Computed values

At the PBEsol level, RbSbSn (R3m) shows a theoretical smallest direct gap of 0.343 eV.

At the AM05 level, Cs2CaClI3 (Immm) shows a theoretical band gap E_g of 4.17 eV.

According to r2SCAN, Mg2O4Si (P-3m1) (biaxially strained by +1% in the (0001) plane) has an elastic strain energy of 1.554 meV atom⁻¹ and an average of the two in-plane principal stresses (tension taken as positive) of 2.345 GPa.

According to PBEsol, Ag4InY (F-43m) has a Hill-averaged shear modulus G_H of 43.66 GPa, a Young's modulus (Voigt–Reuss–Hill average) of 114.3 GPa, an elastic stiffness constant C11 of 144.4 GPa, an elastic stiffness constant C12 of 77.59 GPa, an elastic stiffness constant C44 of 52.21 GPa and a Poisson's ratio (Voigt–Reuss–Hill average) of 0.309.

At the HSE06+D3(BJ) level, AlBiIS4Sb (Cm) (remark: without LO-TO splitting) shows a highest phonon wavenumber at q = 0 (without LO–TO splitting) of 394 1/cm.

At the PBEsol level, PdPtTi6 (Pm-3) (biaxially strained by +1.5% in the (110) plane) shows a density of states N(E) averaged over approximately E_F ± 0.2 eV of 1.282 states/eV per atom, an elastic strain energy of 4.517 meV atom⁻¹ and an average of the two in-plane principal stresses (tension taken as positive) of 3.068 GPa.

At the rMS-RPBEl level, Al2Pt3Sr (P6/mmm) shows a density of states N(E) averaged over approximately E_F ± 0.2 eV of 0.279 states/eV per atom.

At the HSE06 level, Cl6CsNa2Y (R3) shows a volume of 30.4 A^3/atom.

At the RPA@r²SCAN level, Mg2NiPd (P4/mmm) shows a ΔE_f of -0.43 eV atom⁻¹.

At the LAK level, RuPtGa2 (Fm-3m) (remark: doubtful) shows a Fermi-surface average of v_F of 4.472 10⁵ m/s.

At the PBEsol level, CaCd3Mg2 (P4/mmm) (remark: without LO-TO splitting) shows a highest phonon wavenumber at q = 0 (without LO–TO splitting) of 199 1/cm.

According to HSE06, RhV4 (C2/m) has a density of states N(E) averaged over approximately E_F ± 0.2 eV of 0.511 states/eV per atom.